Computed values

palladium silicide (space group P-62m, No. 189), helium interstitial migration, in the slowest direction, along [001] | r2SCAN+rVV10 + harmonic transition-state theory on rescaled r2SCAN geometries and vibrations (remark: not checked against measurements) | log₁₀[D(100 °C)/(m² s⁻¹)] -33.2 | log₁₀[D(400 °C)/(m² s⁻¹)] -20.9 | log₁₀[D(800 °C)/(m² s⁻¹)] -15.2 | effective activation energy of diffusivity, −kB d(ln D)/d(1/T), at 400 °C 2.04 eV | log10 D0 (D0 in m²/s, T = 400 °C) -5.6
titanium carbide (space group Fm-3m, No. 225), nitrogen interstitial migration, at rest N takes a site of C and pushes that atom out | r2SCAN + harmonic transition-state theory (remark: not checked against measurements; the lowest interstitial has a host atom off its site, which may take a high barrier to reach; in the undisturbed crystal it would dissolve less, bind to vacancies much more strongly and perhaps move faster; most of the impurity would be trapped at vacancies, so a measured diffusivity would be lower) | log₁₀[D(100 °C)/(m² s⁻¹)] -48.6 | log₁₀[D(400 °C)/(m² s⁻¹)] -30.3 | log₁₀[D(800 °C)/(m² s⁻¹)] -21.9 | effective activation energy of diffusivity, −kB d(ln D)/d(1/T), at 400 °C 3.03 eV | log10 D0 (D0 in m²/s, T = 400 °C) -7.6
divanadium nitride (space group P-31m, No. 162), carbon interstitial migration, on the way C takes a site of N and pushes that atom out, in the slowest direction, within the (001) plane | r2SCAN + harmonic transition-state theory (remark: not checked against measurements; the lowest interstitial has a host atom off its site, which may take a high barrier to reach; in the undisturbed crystal it would dissolve less, bind to vacancies more strongly and perhaps move faster; one saddle of the network is mostly a move of host atoms, with an assumed prefactor) | log₁₀[D(100 °C)/(m² s⁻¹)] -43.0 | log₁₀[D(400 °C)/(m² s⁻¹)] -26.8 | log₁₀[D(800 °C)/(m² s⁻¹)] -19.4 | effective activation energy of diffusivity, −kB d(ln D)/d(1/T), at 400 °C 2.68 eV | log10 D0 (D0 in m²/s, T = 400 °C) -6.8
tantalum diboride (space group P6/mmm, No. 191), chlorine interstitial migration, in the fastest direction, nearly isotropic | RPBE + harmonic transition-state theory on rescaled r2SCAN geometries and vibrations (remark: not checked against measurements; the real crystal is probably full of vacancies, unlike this ideal one; the small cell strains the interstitial, raising its energy; the small cell strains the saddle, raising its energy; most of the impurity would be trapped at vacancies, so a measured diffusivity would be lower) | log₁₀[D(100 °C)/(m² s⁻¹)] -18.2 | log₁₀[D(400 °C)/(m² s⁻¹)] -13.2 | log₁₀[D(800 °C)/(m² s⁻¹)] -10.8 | effective activation energy of diffusivity, −kB d(ln D)/d(1/T), at 400 °C 0.84 eV | log10 D0 (D0 in m²/s, T = 400 °C) -6.9